DFT results

KCsH2Br4 (space group I422)
functional: HSE06
calculated electronic band gap: 5.47 eV

AuLaSe2 (space group Pnnm)
functional: HSE06
calculated electronic band gap: 2.28 eV

Ca2MgS3 (space group Immm)
functional: r2SCAN
calculated electronic band gap: 3.06 eV

Mg3Cd2S2Te3 (space group R3m), -1% biaxial strain in the (0001) plane
functional: HSE06
calculated electronic band gap: 1.45 eV

Ti4AlBi (space group C2/m)
functional: PBEsol
calculated electronic band gap: 0.00 eV

AlBP2 (space group P3m1), at 5 GPa
functional: LC-ωPBE
remark: doubtful: the step to a band edge, which was taken from another method's bands, may not hold here
calculated electronic band gap: 5.45 eV

Sn2S3Se (space group Ima2), -1% biaxial strain in the (001) plane
functional: HISS
calculated electronic band gap: 1.79 eV

SnGe (space group F-43m), +4.5% biaxial strain in the (001) plane
functional: HSE06
remark: doubtful
calculated electronic band gap: 0.31 eV

CdI2-type VI2 (space group P-3m1)
functional: LDA
calculated electronic band gap: 0.55 eV

KFrF2 (space group R-3m)
functional: HSE06
calculated electronic band gap: 6.91 eV

Cd3Se2Te (space group P3m1)
functional: PBEsol+U+D4
remark: doubtful: the gap is so narrow that the bands may be crossed or inverted
calculated electronic band gap: 0.09 eV

HgMgTe2 (space group Cm)
functional: TASK
calculated electronic band gap: 1.60 eV

Hg2Cu4SiGeS8 (space group Pm)
functional: HISS
calculated electronic band gap: 2.06 eV

Hg4Zn2Se5Te (space group P3m1), +3% biaxial strain in the (10-10) plane, other dimensions held
functional: r2SCAN
calculated electronic band gap: 0.00 eV

Al4P3As (space group Amm2), on the lattice of Ga4P3As
functional: PBE0
calculated electronic band gap: 2.71 eV

Pb3Sn2Se2Te3 (space group R3m), -2.4% uniaxial strain along [1-100]
functional: PBEsol
calculated electronic band gap: 0.00 eV